Computed values

splitting of adsorbed CO into adsorbed carbon and oxygen atoms on the molybdenum (110) surface already carrying 8.9 chlorine atoms per square nanometer, slab area 1.12 × 10⁻¹⁴ cm² per cell
functional: harmonic transition-state theory on optB88-vdW//rev-vdW-DF2
remark: the same calculation in rev-vdW-DF2 missed its lab check on clean surfaces' barriers; the surface itself rearranges; the layer rearranges into a higher form than its reference, and a lower one may exist; the barrier may be too high, as the path starts above the reactants' lowest state
log10 of the reverse rate coefficient in s⁻¹ per surface site at 300 °C, for unit coverages of the reacting species: -11.8